Simulation summary

HSE06 gives Co(NO₃)₂·2H₂O [P2₁/c, no. 14] an average altermagnetic splitting ⟨ΔE⟩ from HSE06 of 0.010 eV. a test of r²SCAN+U's magnetic order (no splitting calculated) gives α-Cu₃V₂O₈ (remark: not an altermagnet) an average altermagnetic splitting ⟨ΔE⟩ from HSE06 of 0.000 eV. a test of r²SCAN's magnetic order (no splitting calculated) gives Sr2La2Cr3MoO12 [C2/m] (remark: not an altermagnet) an average altermagnetic splitting ⟨ΔE⟩ from HSE06 of 0.000 eV. a test of r²SCAN's magnetic order (no splitting calculated) gives SrLaO₂(O₂) [Cm, no. 8] (remark: not an altermagnet) an average altermagnetic splitting ⟨ΔE⟩ from HSE06 of 0.000 eV. a test of r²SCAN+U's magnetic order (no splitting calculated) gives SrV₄O₈ [P2₁/c, no. 14] (remark: not an altermagnet) an average altermagnetic splitting ⟨ΔE⟩ from HSE06 of 0.000 eV. a test of r²SCAN+rVV10's magnetic order (no splitting calculated) gives juangodoyite Na₂Cu(CO₃)₂ [P2₁/c, no. 14] (remark: not an altermagnet) an average altermagnetic splitting ⟨ΔE⟩ from HSE06 of 0.000 eV. HSE06 gives beta-BiFeO₃ [Pnma, no. 62] an average altermagnetic splitting ⟨ΔE⟩ from HSE06 of 0.038 eV. HSE06 predicts that SrLaMnSbO₆ [P2₁, no. 4] has an average altermagnetic splitting ⟨ΔE⟩ from HSE06 of 0.005 eV.